We ran transition-state theory on HSE06-D3(BJ)//r²SCAN+rVV10 on the reaction TiCl4 → TiCl3* + Cl* on a-Al2O3 (7.2 OH/nm²) (1.11 nm² cell, gas at 10 Pa) (remark: r2SCAN+rVV10 missed its lab check on sticking probabilities; an unconfirmed saddle; one patch of a glass that a learned potential made; other bonds change too; the product can fall back, so it assumes a further step that takes 1 s; the saddle may be that of another motion; the slab has a lower form; with estimated vibrations) and found that its log10 of the net rate per site in s⁻¹, ignoring competing reactions (150 °C) is -3.7, its log10 of the net rate per site in s⁻¹, ignoring competing reactions (250 °C) is -3.0, its log10 of the net rate per site in s⁻¹, ignoring competing reactions (350 °C) is -3.1 and its log10 of the net rate per site in s⁻¹, ignoring competing reactions (450 °C) is -4.5.
We ran r²SCAN-D4//ωB97X-D3(BJ) on the gas-phase electron-impact dissociative ionization As(NCO)3 + e⁻ → NCO⁺ + As(NCO)2 + 2e⁻ (remark: not checked against measurements) and found that its thermochemical threshold energy at 0 K is 14.88 eV.